| crystal | symmetry | method | result |
|---|---|---|---|
| CsNaRu₂O₈ | #12 | r2SCAN shifted to the HSE06 gap | calculated absorption threshold measured from the band-gap energy 0.02 eV; E_onset (direct absorption, α = 10/μm) 2.57 eV; direct-transition absorption coefficient α(589 nm) 0.66 per μm; photovoltaic efficiency limit of a 0.5 μm film from direct optical transitions 15.9 % |
| FrAuPaTe₃ | #63 | r2SCAN+rVV10 shifted to the HSE06 gap | calculated absorption threshold measured from the band-gap energy 0.06 eV; E_onset (direct absorption, α = 10/μm) 2.86 eV; direct-transition absorption coefficient α(589 nm) 1.1 per μm; photovoltaic efficiency limit of a 0.5 μm film from direct optical transitions 21.5 % |
| Ra₂LaCu₂CoO₇ | #47 | r2SCAN+U shifted to the HSE06 gap | calculated absorption threshold measured from the band-gap energy 0.56 eV; E_onset (direct absorption, α = 10/μm) 2.36 eV; direct-transition absorption coefficient α(589 nm) 0.25 per μm; photovoltaic efficiency limit of a 0.5 μm film from direct optical transitions 14.8 % |
| LaAlS₃ | #14 | r2SCAN shifted to the HSE06 gap | calculated absorption threshold measured from the band-gap energy 0.38 eV; E_onset (direct absorption, α = 10/μm) 3.69 eV; direct-transition absorption coefficient α(589 nm) 0.00 per μm; photovoltaic efficiency limit of a 0.5 μm film from direct optical transitions 6.1 % |
| Ba₂AlAmO₅ | #4 | r2SCAN shifted to the HSE06 gap | calculated absorption threshold measured from the band-gap energy 0.01 eV; E_onset (direct absorption, α = 10/μm) 2.74 eV; direct-transition absorption coefficient α(589 nm) 0.00 per μm; photovoltaic efficiency limit of a 0.5 μm film from direct optical transitions 6.6 % |
| C₂H₆NI₂ | #2 | r2SCAN+rVV10 shifted to the HSE06 gap | calculated absorption threshold measured from the band-gap energy 0.10 eV; E_onset (direct absorption, α = 10/μm) 2.91 eV; direct-transition absorption coefficient α(589 nm) 0.00 per μm; photovoltaic efficiency limit of a 0.5 μm film from direct optical transitions 9.5 % |
| Ba₄Bi₂S | #139 | r2SCAN+rVV10 shifted to the HSE06 gap | calculated absorption threshold measured from the band-gap energy 0.16 eV; E_onset (direct absorption, α = 10/μm) 1.44 eV; direct-transition absorption coefficient α(589 nm) 31 per μm; photovoltaic efficiency limit of a 0.5 μm film from direct optical transitions 27.9 % |
| BaRhAsO₆ | #149 | r2SCAN shifted to the HSE06 gap | calculated absorption threshold measured from the band-gap energy 0.15 eV; E_onset (direct absorption, α = 10/μm) 1.93 eV; direct-transition absorption coefficient α(589 nm) 8.2 per μm; photovoltaic efficiency limit of a 0.5 μm film from direct optical transitions 22.7 % |
| Tl₂MgUSe₄ | #10 | r2SCAN+rVV10 shifted to the HSE06 gap | calculated absorption threshold measured from the band-gap energy 0.48 eV; E_onset (direct absorption, α = 10/μm) 2.58 eV; direct-transition absorption coefficient α(589 nm) 0.59 per μm; photovoltaic efficiency limit of a 0.5 μm film from direct optical transitions 15.3 % |
| Ba₂YGaS₅ | #36 | r2SCAN+rVV10 shifted to the HSE06 gap | calculated absorption threshold measured from the band-gap energy 0.18 eV; E_onset (direct absorption, α = 10/μm) 4.21 eV; direct-transition absorption coefficient α(589 nm) 0.00 per μm; photovoltaic efficiency limit of a 0.5 μm film from direct optical transitions 6.8 % |
| C14H10BrN3O3S | P-1 | r2SCAN+rVV10 shifted to the HSE06 gap | calculated absorption threshold measured from the band-gap energy 0.15 eV; E_onset (direct absorption, α = 10/μm) 3.76 eV; direct-transition absorption coefficient α(589 nm) 0.00 per μm; photovoltaic efficiency limit of a 0.5 μm film from direct optical transitions 6.3 % |
| PuP2IO8 | C2/m | r2SCAN shifted to the HSE06 gap | calculated absorption threshold measured from the band-gap energy 0.04 eV; E_onset (direct absorption, α = 10/μm) 1.92 eV; photovoltaic efficiency limit of a 0.5 μm film from direct optical transitions 28.2 % |